Simulation summary

We ran LDA on r2SCAN+rVV10 geometries on a ferroelectric Pca2_1 ZrO2(001) film sandwiched between Al(110) electrodes under short-circuit conditions (8 cation planes thick, fcc Al strained to fit the film, abrupt single-domain model, polarization counted from cubic fluorite, polarized from bottom to top, with one O moved from the film's outermost layer into the electrode at the top interface, one per 80 Å², neutral cell) (remark: the same calculation in r2SCAN+rVV10 missed its lab check; the electrode is strained by up to 6.5%; an electrode reconstructed) and found that its reaction energy for oxygen transfer from the film into the electrode is 0.22 eV. We ran r2SCAN+rVV10 on a Cl atom (bonded to Ga of the surface) of reacted AlCl3 (split into AlCl2 (on Ga and N) and Cl (on Ga)) on pristine GaN (10-10) facet (adsorbed at an areal density of 1.01/nm²) (remark: other products may be lower) and found that its Cl(adsorbate)-Ga(surface) bond distance is 2.22 Å and its height above the topmost non-hydrogen atom of the adsorbate-free surface is 2.0 Å. We ran r2SCAN-D4/SMD//B3LYP-D4 on HF-induced splitting of WO2(OH)-OWO2OH (WO3 model cluster) at its W–O bond under aqueous conditions (microsolvated by 3 extra waters, 1 mol/L etchant, metal binds the entering ligand first) (remark: this method missed its lab check; includes the metal's uptake of water; the metal may hold too few waters; forms with a further bridge, which can be much lower, were left out) and found that its ΔG of the product complex vs. separated reactants (25 °C) is -31.5 kJ/mol. We ran HSE06 on r2SCAN geometries on a Ga atom (bonded to 4 O; 2.62 Å from the defect) at interstitial H (charge -1; as a hydroxyl; nearest metals Ga at 2.4 Å, Ga at 2.5 Å, Ga at 2.6 Å, Ga at 2.8 Å and Zn at 3.0 Å) in non-crystalline Ga-Zn oxide of metal composition Ga:Zn = 2:1 (remark: such values missed their lab check; a learned potential made the glass; metals trap two of the electrons; includes a lasting rearrangement of the glass) and found that its ⁷¹Ga QCC (C_Q) is -16.1 MHz. We ran HSE06 on a C atom (bonded to 1 H at 1.10 Å and 3 Si at 1.81 to 1.84 Å; bonded to the added H; 0.7 Å into the 4H-SiC from the interface) at interstitial H (charge -1; 1.7 Å into the 4H-SiC from the interface) in a stack of SiO2 on 4H-SiC(1-100) (remark: one small model of the interface) and found that its ground-state IAO charge of C is -0.94 e. When the reaction Mg-O-H* + TiCl4 → Mg-O-TiCl3* + HCl (next cycle's ligand exchange; following O-H* + MgCp2 → O-Mg(C5H5)* + CpH and then O-Mg(C5H5)* + H2O → O-Mg(OH)* + CpH; the grafted Mg is bonded to two O and one OH of the surface) on SiO2(101) (α-cristobalite, 4.9 single silanols/nm²) (calculated in a cell of 1.63 square nanometers) is calculated with RPBE//r2SCAN+rVV10 (remark: r2SCAN+rVV10 missed its lab check on barriers; the reference surface relaxed to a lower form; the starting fragment isn't quite the equation's), the relative energy of the TS (separated reactants = 0) is 0.17 eV and the transition-state energy relative to the adsorbed products is 0.41 eV. When an ordered monolayer of the sulfonic acid C10H5F17O3S (R-SO3H → RSO3* + ½ H2, R = 1H,1H,2H,2H-perfluorodecyl) on pristine Pt(111) (3 molecules/nm², 1 per cell) is calculated with optB88-vdW on rev-vdW-DF2 geometries (remark: not checked against measurements), the grafting energy per molecule from the vapour onto the ungrafted surface (favourable when negative) is -1.64 eV. We ran r2SCAN+rVV10//rev-vdW-DF2 on Al(CH3)2Cl* → Al(CH3)2* + Cl* on Al-terminated θ-CuAl2(001) with 6.8 I/nm² preadsorbed (1.46 nm² of surface per periodic cell) (remark: the same calculation in rev-vdW-DF2 missed its lab check on clean surfaces' barriers; the saddle has no imaginary mode on a rigid slab; the surface itself rearranges) and found that its activation energy from the adsorbed reactant is 0.82 eV. When wz-AlN:Li,P with 12.5% Li and 12.5% P as percentages of all cation sites (stress-free, single Al36Li6P6N48 special quasirandom structure, collective polarization reversal through the hexagonal-BN-like intermediate) is calculated with r2SCAN+rVV10, the average relative displacement of anions and cations on polarization reversal is 1.129 Å and the effective anion charge averaged over the switching path is -2.96 e. When Au on Si's site next to Se on Si's site in diamond cubic Si [Fd-3m] (charge +1, spin 1, about C3v symmetry, nucleus: Si with 4 Si at 2.35 to 2.36 Å, 7.71 Å from the atom with the most spin, mean of 6 alike) is calculated with HSE06 (remark: the ground state is unsure; the isotropic part lacks core polarization), the smallest-magnitude principal value of the ²⁹Si hyperfine tensor is -2.45 MHz, the ²⁹Si principal hyperfine coupling constant (intermediate in magnitude) is -2.58 MHz and the silicon-29 hyperfine interaction along the principal axis of strongest coupling is -5.63 MHz. We ran r2SCAN ΔSCF on r2SCAN+rVV10 geometries on a Cl atom (bonded to Si, and to Ru of the surface; one of 2 alike) of intact adsorbed SiMeCl3 on pristine Ru(0001) (adsorbed at an areal density of 0.99/nm²) (remark: not checked against measurements; at best metastable, as a reacted form is lower) and found that its core-level Cl 2p3/2 binding-energy shift (relative to Cl bonded to Si in gaseous SiMeCl3, after adding the adsorbate-free surface's work function) is -0.80 eV, its initial-state part of the Cl 2p3/2 shift (relative to Cl bonded to Si in gaseous SiMeCl3, after adding the adsorbate-free surface's work function) is 1.79 eV and its final-state (screening) part of the Cl 2p3/2 shift (relative to Cl bonded to Si in gaseous SiMeCl3, after adding the adsorbate-free surface's work function) is -2.59 eV. We ran r2SCAN+rVV10 on one triplet O2 molecule in ZrSiO4 in the amorphous state (at one cell's bottleneck, in a ring of 5 Zr, 4 Si and 9 O atoms, centred 2.01 Å from the nearest atom of the undisturbed glass, closest contact O to O 2.44 Å, at the transition state) (remark: a learned potential made the glass; bonds of the glass change; the search can miss sites where the gas takes an electron or reacts) and found that its highest harmonic frequency from the guest-only partial Hessian is 1610 cm-1, its 2nd highest harmonic eigenfrequency of the guest with the glass immobilised is 310 cm-1, its 3rd highest harmonic vibrational wavenumber of the guest in the rigid glass is 200 cm-1, its rigid-host harmonic frequency ω of guest mode 4 (in descending order of frequency) is 180 cm-1 and its rigid-host harmonic frequency ω of guest mode 5 (in descending order of frequency) is 120 cm-1. We ran r2SCAN+rVV10 on an In atom (in C2H6In; bonded to 2 C, and to 2 O of the surface) of the adsorbed product of the step O-H* + InMe3 → O-InMe2* + CH4 on hydroxylated rutile SnO2(110), 4.7 OH_t and 4.7 OH_b per nm² (adsorbed at an areal density of 0.78/nm²) (remark: the product may have lower forms) and found that its smallest bond length d(In–C) is 2.15 Å, its longest In-C bond distance is 2.16 Å, its shortest In–O_surf bond distance is 2.17 Å, its maximum bond length r_max(In–O_surf) is 2.25 Å and its height above the topmost non-hydrogen atom of the adsorbate-free surface is 1.2 Å. When one impact of a neutral 15 eV Ar atom on Mo(110) with 0.5 ML O in threefold hollows, (2×1) (impact along the surface normal, aimed at 0.1 Å from the centre of the broadest gap between the top-lying atoms, b = 1.57 Å relative to Mo 0.1 Å below the top and b = 1.60 Å relative to Mo 0.1 Å below the top, slab at 0 K, depths from the host's highest atom, sign negative above it) is calculated with r2SCAN molecular dynamics (remark: one trajectory, not a mean), the total kinetic energy of the slab atoms after 183.1 fs is 6.86 eV. We ran RPBE//r2SCAN+rVV10 on the reaction PbCl* + F* → Pb vacancy + PbFCl(g) at a top Pb atom (originally bonded to 7 F) on PbF2 (β polymorph), (111) surface (simulation cell with a 1.35 nm² cross-section parallel to the surface) (remark: not checked against measurements; may include a rearrangement of the surface; the vacancy's form may be peculiar to r2SCAN+rVV10) and found that its desorption energy (E_des) of the etch product is 1.80 eV. When Al-site-doped AlN (P63mc, [Sn]/([Sn]+[Al]) = 6.25%, N_Sn = 3.0×10²¹ cm⁻³) (regularly spaced neutral dopants, constrained to the pristine r2SCAN cell, no SO coupling) is calculated with r2SCAN (remark: not checked against measurements; its carriers are neither clearly free nor bound), the CB velocity ratio (doped/undoped, corrected for zone folding, at the E_F expected for 1 e⁻ per dopant) is 0.99, the spectral weight retained by the unfolded CB at the energy that one electron per dopant would fill it to is 66 %, the contribution of tin orbitals to the conduction band at the hypothetical Fermi surface for one electron per dopant is 35 % and the CB weight on replaced host atom (undoped, at E_F for n = N_dopant) is 5.7 %. When a Ga atom (bonded to 4 O at 1.80 to 1.89 Å) (the lower in coupling of 2 such) in non-crystalline In-Ga oxide of metal composition In:Ga = 2:1 (pristine structure from quench run 6) is calculated with LAK on r2SCAN geometries (remark: such values missed their lab check; a learned potential made the glass), the ⁷¹Ga QCC (C_Q) is 16.7 MHz. We ran ωB97M-V//ωB97X-D3(BJ) on the gas-phase dissociative electron attachment e⁻ + PtCpMe3 → PtMe3 + Cp⁻ (remark: not checked against measurements) and found that its E_th (thermochemical, 0 K) is 1.46 eV. We ran ωB97M-V//r2SCAN+rVV10 with a CCSD(T) cluster correction on the reaction SiCl3* + H* → SiCl2* + HCl(g) (elimination from an adsorbed fragment; the group's Cl leaves with the other site's H, and its Si atom bonds to that site) at the two atoms of one dimer (Ge-SiCl3 and Ge-H) on otherwise H-covered Ge(001)-2×1 (2.56 nm² cell) (remark: not checked against measurements) and found that its activation energy is 3.12 eV and its barrier for the back reaction of the adsorbed products is 1.17 eV. We ran r2SCAN ΔSCF on a Sc-on-Al substitution next to a Ti-on-Al substitution in wurtzite AlN [P63mc, hexagonal] (charge +1, atom: N with 1 Ti at 1.90 Å, 2 Al at 1.90 Å and 1 Sc at 2.08 Å, 1.9 Å from the defect) (remark: such values missed their lab check) and found that its N 1s core-level binding energy shift from the defect-free crystal is 0.56 eV, its initial-state N 1s binding-energy shift with respect to the pristine crystal is 0.99 eV and its final-state term of the N 1s CLS (referenced to the defect-free bulk) is -0.43 eV. When solute Re atoms in IrO2 [P42/mnm, tetragonal] (chemical potentials bounded by the elemental phases or spontaneous vacancy formation, competing compounds not considered) is calculated with optB86b-vdW on r2SCAN geometries (remark: the same calculation in r2SCAN missed its lab check; this route is in doubt), the equilibrium activation energy for diffusion by the Ir vacancy mechanism, relative to its most stable site (Ir-rich limit) is 6.89 eV and the Q (V_Ir mechanism, equilibrium, O-rich, from the most stable site) is 4.05 eV. When an S atom (bonded to 3 O and C) of intact adsorbed MeSO3H on pristine W(110) (adsorbed at an areal density of 0.88/nm²) is calculated with r2SCAN ΔSCF on r2SCAN+rVV10 geometries (remark: not checked against measurements; at best metastable, as a reacted form is lower), the core-level S 2p3/2 binding-energy shift (relative to S bonded to 3 O and C in gaseous MeSO3H, after adding the adsorbate-free surface's work function) is -1.10 eV, the initial-state part of the S 2p3/2 shift (relative to S bonded to 3 O and C in gaseous MeSO3H, after adding the adsorbate-free surface's work function) is 1.32 eV and the final-state (screening) part of the S 2p3/2 shift (relative to S bonded to 3 O and C in gaseous MeSO3H, after adding the adsorbate-free surface's work function) is -2.42 eV. We ran LAK on r2SCAN geometries on an O atom (bonded to 1 In and 2 Ga; 3.89 Å from the defect) at interstitial H (charge +1; as a hydroxyl; nearest metals Ga at 2.6 Å, Ga at 2.6 Å, Ga at 2.7 Å, Ga at 3.1 Å and In at 3.3 Å) in non-crystalline In-Ga oxide of metal composition In:Ga = 1:2 (remark: such values missed their lab check; a learned potential made the glass; includes a lasting rearrangement of the glass) and found that its ¹⁷O quadrupole coupling constant (C_Q) is 4.80 MHz. When polar o-Hf0.5Zr0.5O2 co-doped on the cation sublattice with Y (6.25%) and Ta (6.25%) ((001) layer under equibiaxial strain of -2%, one Hf14Zr14Y2Ta2O64 special quasi-random cell, domain-wall-free polarization reversal through the tetragonal phase) is calculated with r2SCAN+rVV10 (remark: this method missed its lab check; real films switch at far lower fields), the forward-switching intrinsic E_c, from the steepest gradient of the energy–polarization path is 13.1 MV/cm and the intrinsic E_c from the steepest slope of the path (backward) is 13.3 MV/cm. We ran LAK on r2SCAN geometries on an In atom (bonded to 6 O at 2.09 to 2.40 Å) (the lower in coupling of 2 such) in amorphous 10:1:1 indium-gallium-zinc oxide (pristine structure from quench run 6) (remark: such values missed their lab check, which had only other elements; a learned potential made the glass) and found that its ¹¹⁵In C_Q is -142 MHz. When Pt on B's site in cubic BAs [F-43m] is calculated with r2SCAN with HSE06 band edges (remark: such peaks were too low in GaN), the emission peak energy for radiative electron capture in charge state +1 is 1.07 eV. We ran ωB97M-V/SMD//B3LYP-D4 on the second transition state in the aqueous cleavage of the B-N bond of B(NH2)2-NHB(NH2)2 (a cluster model of boron nitride) by HF (3 further explicit waters, etchant at 1 mol/L, associative path; at this point: H transfer) and found that its Wiberg bond index of the B–N bond to the leaving group is 0.74, its IAO partial charge of the central B is 0.86 e and its leaving-nitrogen IAO charge is -0.79 e. We ran PBEsol ΔSCF on r2SCAN+rVV10 geometries on a surface Co atom (bonded to H and 9 Co, and to Si of the adsorbate; 0.1 Å above the adsorbate-free surface's top heavy atom) beside the adsorbed product of the step SiH2Cl* → SiH2* + Cl* (earlier: SiH2Cl2 dissociates at its bond to Cl) on bare Co(0001) (coverage 1.19 per nm²) (remark: its lab check passed, but had no case like this; its calibration, in a metal, may not carry over; the product may have lower forms; about the mean of a spin-split line) and found that its Co 2p3/2 core-level binding energy (CLBE, Fermi-level reference, aligned to one measured peak) is 778.33 eV. We ran r2SCAN ΔSCF on HSE06 geometries on an O atom (bonded to 3 Ga at 1.86 to 1.95 Å; 2.5 Å from the defect's centre; 6.0 Å into the β-Ga2O3 from the other interface) at an O vacancy (charge 0; 6.0 Å into the β-Ga2O3 from the interface) in a stack of a-Al2O3/β-Ga2O3(-201) (remark: atoms' shifts narrowly missed their lab check; one small model of the interface; the glass has partly ordered) and found that its ΔE_B(O 1s) relative to the same atom in the defect-free system is 0.20 eV. When an O atom (bonded to 1 In and 2 Ga; 3.20 Å from the defect) at interstitial H (charge -1; as a hydroxyl; nearest metals Ga at 2.4 Å, In at 2.6 Å, Ga at 2.7 Å, Ga at 2.9 Å and Ga at 2.9 Å) in non-crystalline In-Ga oxide of metal composition In:Ga = 1:5 is calculated with LAK on r2SCAN geometries (remark: such values missed their lab check; a learned potential made the glass; metals trap two of the electrons, and in HSE06 such forms are almost never as stable as charge +1), the ¹⁷O quadrupole coupling constant (C_Q) is 4.61 MHz. When the rupture of the Si–N linkage upon H2F3⁻ attack on Si(NH2)(OH)2–N(SiH3)2 (a molecular model of silicon nitride) in aqueous media (associative pathway, 3 additional explicit waters, etchant concentration 1 mol/L) is calculated with ωB97M-V/SMD//B3LYP-D4 (remark: this method missed its lab check), the relative electronic energy of intermediate 3 (adduct, separated reactants as zero) is -132.2 kJ/mol, the ΔE_elec of TS4 (Si–N cleavage) vs. separated reactants is -129.3 kJ/mol and the electronic energy of the product complex relative to the isolated reactants is -156.6 kJ/mol. When the reaction Co(acac)2* → Co(CH3C(O)CHC(CH2)O)(acac)* + H* on Co/Si-terminated CoSi(100) precovered with 14.1 Si per nm² (1.56 nm² cell, acac: acetylacetonate) is calculated with r2SCAN+rVV10//rev-vdW-DF2 (remark: the same calculation in rev-vdW-DF2 missed its lab check on clean surfaces' barriers; the surface itself rearranges; the slab's lower magnetic state isn't used; may be bound too weakly, as this method favours another spin), the transition-state energy referenced to the vapour-phase reactant is -0.89 eV and the change in transition-state energy from the clean surface, with both energies relative to the gas is 1.37 eV.